Q: What does DFT-PBE give for the V_La[0] defect (site 1 of 5) in La₅YO₉ (#8) (cell size N_atoms = 45)?
A: The net spin magnetisation per cell is 2.998 μB and the maximum local spin moment is 0.461 μB.